First-principles data

Within DFT-PBE, a nanosheet of ordered W0.5Mo0.5O3 is found to have a calculated band gap of 1.07 eV.
triclinic W6YP4Cl4 (P-1, no. 2) (-2.4% uniaxial strain along [010]) was studied in DFT-PBE, where its calculated band gap equals 0.00 eV.